Simulation summary

| formula | symmetry | case | method | remark | result |
|---|---|---|---|---|---|
| NiAl3 | R-3m | (11-20) surface, 5.7 Å film | DFT (PBE) | - | work function φ 4.26 eV |
| LaYSi | #139 | - | PET-MAD-S 1.6 (machine-learned potential) | - | bulk modulus K 69 GPa |
| 2H-WSe2 | P63/mmc | As substituting for Se, 1 in 16 | rev-vdW-DF2 | - | lattice parameter a 3.313 Å; c-axis lattice parameter 12.91 Å; average of the 3 shortest interatomic distances from the doping site 2.538 Å; relative change in mean atomic volume -0.770 % |
| 2H-aluminum nitride(11-20) surface | - | 9.3 Å film | DFT (PBEsol) | - | surface energy 2.41 J/m^2 |
| NaLiO | F-43m | - | B3LYP | - | computed band gap 5.11 eV |
| Ga3AlAs4 | Pmm2 | Zn substituting for Ga (site 2 of 2), 1 in 12 | DFT (PBE) | doubtful: it includes the strain energy of another functional's geometry | substitution energy 0.67 eV |
| Fe2Co3 | #139 | - | MEAM (force field) | - | V/N 11.5 A^3/atom |
| CaSn3S4 | #221 | - | DFT (PBEsol) | - | density 4.648 g/cm^3; mean nearest-neighbour (NN) spacing 2.861 Å; lattice parameter a 5.722 Å; mean separation ⟨d⟩ between sulfur and its 6 closest neighbors 2.861 Å |
| potassium yttrium tetrafluoride | - | (11-20)-oriented film, about 8 Å thick (on the ordered crystal's own axes) | DFT (PBE) | - | IP 7.63 eV |
| ordered PtS0.4Se1.6 | #12 | nanosheet, 1 layer | PBE+D3(BJ) | - | electron affinity 4.33 eV |
| HgZn2SeTe2 | #8 | substitutional Al on the Hg site, under +4.5% of biaxial strain in the (10-10) plane (on the ordered crystal's own axes), 1 in 4 | DFT (PBEsol) | - | lattice parameter a 7.140 Å; b-axis lattice constant 4.501 Å; c-axis lattice parameter 10.98 Å; average of the 4 shortest interatomic distances from the doping site 2.555 Å; relative change in mean atomic volume -0.601 % |
| ScInGe2O7 | #5 | - | RPBE | doubtful: it includes the strain energy of another functional's geometry | formation energy from the elements -1.89 eV/atom |